DFT results

LiTlS (P4/nmm) by r2SCAN+rVV10 -> mean atomic volume 21.4 Å^3/atom
S2SbSc4 (Cmcm) by r2SCAN+rVV10 -> spectral width of the hyperbolic region 0.00 eV, CIELAB chroma 12, color coordinate L* 72, a* value -1, b* (yellowness/blueness) 12, smallest eigenvalue of the plasma frequency tensor 1.82 eV
As3Ni5Sr (Cmcm) by r2SCAN, with independent particles -> extinction coefficient κ of the film at a wavelength of 193 nm 1.57, film refractive index at 193 nm 1.98
Ag3CaGa2 (Cmmm), (021) surface by DFT-r2SCAN -> γ_surf 0.99 J m-2